First-principles data

We ran DFT-r2SCAN on the P-doped (112̄3)[11̄00] symmetric tilt GB in hcp Ru (substituting on the most compressed Ru site, one solute atom per 0.83 nm²) (remark: this method missed its lab check) and found that its segregation energy from a substitutional site in bulk Ru (negative if bound) is -0.29 eV.